r2SCAN+rVV10 gives the Ti3C2Cl2/ML SnS junction a unrelaxed work of separation of 0.257 J/m², a spacing of 3.38 Å, a work function of the contact of 4.54 eV and a change of vacuum level on adding the sheet of 0.0348 eV.

r2SCAN+rVV10 gives the 1T-TaS2/ML WSe2 junction a unrelaxed work of separation of 0.353 J/m², a spacing of 3.20 Å, a work function of the contact of 5.20 eV and a change of vacuum level on adding the sheet of -0.193 eV.